Computed values

formula & case & functional & remark & ΔE of dissociation at 0 K [eV] \\
\hline
decomposition of gaseous SbCl$_{3}$(NH$_{3}$)⁻ (loosely associated fragments) into neutral SbCl$_{2}$(NH$_{3}$) and the Cl⁻ anion & - & ωB97M-V//ωB97X-D3(BJ) & not checked against measurements & 1.53 \\
gas-phase dissociation Mo(NtBu)2(NMe2)2⁺ → Mo(NtBu)(NMe2)2 + NtBu⁺ (rearranged) & - & ωB97M-V//ωB97X-D3(BJ) & not checked against measurements; a ground state's spin is unsure & 3.79 \\
gas-phase dissociation Hacac⁻ → acac⁻ + H & parent molecule: acetylacetone (enol), acac: the neutral radical of the acetylacetonato ligand & ωB97M-V//ωB97X-D3(BJ) & not checked against measurements; more diffuse functions might bind the anion more; the ion is at best metastable; a dipole-bound anion wouldn't show in this basis & 1.14 \\
gas-phase dissociation MoO2Cl(NEtMe)⁻ → MoOCl(NEtMe) + O⁻ & - & ωB97M-V//ωB97X-D3(BJ) & not checked against measurements; a ground state's spin is unsure & 6.58 \\
gas-phase dissociation Sn(OH)(OiPr)⁻ → Sn(OH)⁻ + OiPr & - & ωB97M-V//ωB97X-D3(BJ) & not checked against measurements & 3.39 \\
the gas-phase dissociation ZnCl2(py)⁺ → ZnCl(py) + Cl⁺ & py: pyridine & ωB97M-V//ωB97X-D3(BJ) & not checked against measurements & 8.21 \\
the gas-phase dissociation Sn(CH2SiMe3)Cl3⁻ → Sn(CH2SiMe3)Cl2⁻ + Cl & - & ωB97M-V//ωB97X-D3(BJ) & not checked against measurements & 2.36 \\
TaCl⁻ + Cl dissociation channel of isolated TaCl$_{2}$⁻ & - & ωB97M-V//ωB97X-D3(BJ) & not checked against measurements; includes a large, rough spin-orbit shift; a ground state's spin is unsure & 5.49 \\